Calculated properties

1. AlNi (Pm-3m, cubic), freestanding 1.42 nm (110) film, 7 ML thick: RPBE on rescaled r2SCAN geometries DOS at EF 0.520 states/(eV atom)
2. Cu (Fm-3m, cubic), O atoms dispersed at random in the lattice interstices, 5.8 defects per 100 lattice sites: PBEsol DOS at EF 0.31 states/(eV atom)